Computed values

fcc Al(100) capped with a thin melt-quenched Al2O3 layer, layer with 51 atoms nm⁻², mean of 2 structures, cell cross-section 128 Å² by r²SCAN (remark: a learned potential made the layer) => average bond distance from added aluminum atoms to neighbouring substrate aluminum atoms 2.73 Å, mean Al-O bond length at the interface with the substrate, added-atom bonds only 1.83 Å